r2SCAN, with HSE06's ε∞ run on gadolinium hafnate (No. 227) finished: highest Γ-point phonon frequency including LO–TO splitting = 791 cm-1
r2SCAN+U, with HSE06's ε∞ run on GaMoO₃ (No. 15) finished: highest Γ-point phonon frequency including LO–TO splitting = 806 cm-1